We ran PBEsol on Mg$_{2}$CrMn$_{3}$S$_{8}$ (R$\bar{3}$m, no. 166) and found that its lattice constant a is 6.965 Å and its lattice constant c is 17.31 Å.